First-principles data

Task: estimate the rev-vdW-DF2 result for adsorbed CO on the (10-11) surface of ruthenium (A = 0.93 nm²).
Answer: work function (1.1 per nm²) 5.56 eV, mean Bader charge per adsorbate (1.1 per nm²) -0.57 e, work function (4.3 per nm²) 6.02 eV, mean Bader charge per adsorbate (4.3 per nm²) -0.24 e, work function (7.6 per nm²) 6.55 eV and mean Bader charge per adsorbate (7.6 per nm²) -0.28 e

Task: estimate the rev-vdW-DF2 result for adsorbed (CH3)3CN on the (321) surface of molybdenum (A = 1.11 nm²).
Answer: work function (3.6 per nm²) 3.31 eV, mean Bader charge per adsorbate (3.6 per nm²) -0.94 e, work function (4.5 per nm²) 3.17 eV and mean Bader charge per adsorbate (4.5 per nm²) -0.94 e